{"formula": "short-circuited metal-insulator-metal stack of hexagonal wurtzite AlN(0001) with NbO2-terminated SrNbO3(001) on both sides", "case": "8 cation planes thick, cubic perovskite SrNbO3 strained to fit the film, abrupt single-domain model, at the interface that the polarization points toward", "xc": "r2SCAN+rVV10", "remark": "not checked against measurements; the electrode is strained by up to 5.7%; an electrode reconstructed", "areal density of contacts between aluminum in the film and oxygen in the electrode [per nm²]": 8.0, "min. contact length (film Al to electrode O) [angstrom]": 1.80, "average length of interfacial contacts between Al atoms of the film and O atoms of the electrode [angstrom]": 1.83, "areal density of contacts between aluminum in the film and niobium in the electrode [per nm²]": 17.3, "min. contact length (film Al to electrode Nb) [angstrom]": 2.74, "average length of interfacial contacts between Al atoms of the film and Nb atoms of the electrode [angstrom]": 3.10}
{"formula": "short-circuited metal-insulator-metal stack of hexagonal wurtzite AlN(0001) with SrO-terminated SrIrO3(001) on both sides", "case": "8 cation planes thick, cubic perovskite SrIrO3 strained to fit the film, abrupt single-domain model, at the interface that the polarization points toward", "xc": "r2SCAN+rVV10", "remark": "not checked against measurements; an electrode reconstructed", "areal density of contacts between aluminum in the film and oxygen in the electrode [per nm²]": 8.0, "min. contact length (film Al to electrode O) [angstrom]": 1.70, "average length of interfacial contacts between Al atoms of the film and O atoms of the electrode [angstrom]": 1.77, "areal density of contacts between aluminum in the film and strontium in the electrode [per nm²]": 10.7, "min. contact length (film Al to electrode Sr) [angstrom]": 3.53, "average length of interfacial contacts between Al atoms of the film and Sr atoms of the electrode [angstrom]": 3.62}
{"formula": "a shorted capacitor of wurtzite Al0.67Sc0.33N (0001) between MoO2-ended SrMoO3(001) electrodes", "case": "8 cation planes thick, ordered alloy with zigzag chains of the rarer cation, cubic perovskite SrMoO3 strained to fit the film, single domain, polarity named as it started, at the interface that the polarization points away from", "xc": "r2SCAN+rVV10", "remark": "not checked against measurements; the film didn't stay uniform, so its phase and any polarization are only the starting ones; an electrode reconstructed; an interface reacted", "areal density of contacts between aluminum in the film and oxygen in the electrode [per nm²]": 2.4, "min. contact length (film Al to electrode O) [angstrom]": 1.78, "average length of interfacial contacts between Al atoms of the film and O atoms of the electrode [angstrom]": 1.78, "areal density of contacts between nitrogen in the film and molybdenum in the electrode [per nm²]": 8.4, "min. contact length (film N to electrode Mo) [angstrom]": 1.81, "average length of interfacial contacts between N atoms of the film and Mo atoms of the electrode [angstrom]": 2.02}